{"compound": "MgSr2BaSi2O8", "space_group": "P-3m1", "system": "using the BaCa2MgSi2O8 cell parameters", "method": "CAM-B3LYP", "calculated lowest direct bandgap [eV]": 10.46}